DFT results

According to r²SCAN, C15 ZrMo$_2$ has an a of 7.597 Å. When it is measured, a = 7.58 Å (C15).
According to PBEsol, rhombohedral Pd$_8$AuSn$_6$ [R-3] has an a of 7.761 Å, a lattice parameter c of 16.34 Å, a volumetric mass density of 10.29 g/cm^3, a ⟨d$_{NN}$⟩ of 2.664 Å and a minimum atomic pair distance r$_{min}$ of 2.634 Å.
At the r²SCAN level, a substitutional In impurity at the B site in cubic BN [F-43m] (1 of 27 replaced) shows an a of 3.676 Å, an average distance from the dopant site to its 4 nearest neighbors of 1.910 Å and an atomic volume change ΔΩ/Ω$_0$ of 5.306 %.
According to r²SCAN, a substitutional Mg impurity at the Co site in L21 NbCo$_2$Al (25% Mg doping) has an a of 6.064 Å, an average distance from the dopant site to its 8 nearest neighbors of 2.675 Å and an atomic volume change ΔΩ/Ω$_0$ of 6.931 %.